1. amorphous Hf$_{0.57}$Si$_{0.24}$Mg$_{0.19}$O$_{1.81}$: r²SCAN+rVV10 (remark: a learned potential made the glass) mass density 6.85 g/cm³
2. amorphous (SnO<sub>2</sub>)<sub>0.532</sub>(In<sub>2</sub>O<sub>3</sub>)<sub>0.156</sub>(ZrO<sub>2</sub>)<sub>0.312</sub>: r²SCAN+rVV10 (remark: a learned potential made the glass) mass density 6.30 g/cm³
3. amorphous In$_{0.59}$Sn$_{0.23}$Si$_{0.18}$O$_{1.7}$: r²SCAN+rVV10 (remark: a learned potential made the glass) mass density 6.111 g/cm³, Young's modulus (Y) 105.820 GPa, mean cationic coordination number ⟨CN⟩ 5.466, mean bond length ⟨d⟩ 2.070 angstrom, formation energy per atom (E$_{form}$) -2.009 eV atom⁻¹
4. amorphous Si91Sr9 oxide: r²SCAN+rVV10 (remark: a learned potential made the glass) mass density 2.49 g/cm³
5. amorphous La62Hf38 oxide: r²SCAN+rVV10 (remark: a learned potential made the glass) mass density 7.29 g/cm³
6. amorphous Sb$_{0.53}$Se$_{0.33}$Ge$_{0.14}$: r²SCAN+rVV10 (remark: a learned potential made the glass) mass density 5.538 g/cm³, Young's modulus (Y) 28.700 GPa, mean number of nearest neighbours 2.917, mean bond length ⟨d⟩ 2.706 angstrom, formation energy per atom (E$_{form}$) -0.025 eV atom⁻¹
7. amorphous Al$_{0.64}$Ti$_{0.19}$Si$_{0.11}$Zn$_{0.06}$O$_{1.62}$: r²SCAN+rVV10 (remark: a learned potential made the glass) mass density 3.321 g/cm³, Young's modulus (Y) 136.215 GPa, mean cationic coordination number ⟨CN⟩ 4.689, mean bond length ⟨d⟩ 1.832 angstrom, formation energy per atom (E$_{form}$) -3.119 eV atom⁻¹
8. amorphous hafnium aluminum silicon oxynitride (Hf$_{0.54}$Al$_{0.23}$Si$_{0.23}$O$_{0.754}$N$_{0.754}$): r²SCAN+rVV10 (remark: a learned potential made the glass) mass density 7.15 g/cm³
9. amorphous Se$_{0.64}$Te$_{0.22}$Ga$_{0.14}$: r²SCAN+rVV10 (remark: a learned potential made the glass) mass density 4.820 g/cm³, Young's modulus (Y) 19.956 GPa, mean number of nearest neighbours 2.450, mean bond length ⟨d⟩ 2.484 angstrom, formation energy per atom (E$_{form}$) -0.146 eV atom⁻¹
10. Zr$_{0.78}$Si$_{0.22}$ glass: r2SCAN (remark: a learned potential made the glass) mass density 6.09 g/cm³
11. amorphous Si$_{0.5}$Al$_{0.29}$B$_{0.21}$O$_{1.75}$: r²SCAN+rVV10 (remark: a learned potential made the glass) mass density 2.27 g/cm³
12. amorphous Se$_{0.55}$As$_{0.37}$Sb$_{0.08}$: a learned potential mass density 4.422 g/cm³, number density (ρ$_{N}$) 32.920 atoms/nm³, mean number of nearest neighbours per atom 2.482
13. amorphous Se$_{0.65}$As$_{0.27}$Ga$_{0.08}$: a learned potential mass density 4.334 g/cm³, number density (ρ$_{N}$) 33.839 atoms/nm³, mean number of nearest neighbours per atom 2.472
14. Fe$_{0.76}$Co$_{0.13}$Ta$_{0.11}$ glass: r2SCAN (remark: a learned potential made the glass; some cells are partly ordered) mass density 9.28 g/cm³
15. amorphous In43Zn39Sn18 oxide: r²SCAN+rVV10 (remark: a learned potential made the glass) mass density 6.41 g/cm³
16. amorphous S$_{0.55}$As$_{0.45}$: r²SCAN+rVV10 (remark: a learned potential made the glass) mass density 3.222 g/cm³, Young's modulus (Y) 15.643 GPa, mean number of nearest neighbours 2.443, mean bond length ⟨d⟩ 2.304 angstrom, formation energy per atom (E$_{form}$) -0.057 eV atom⁻¹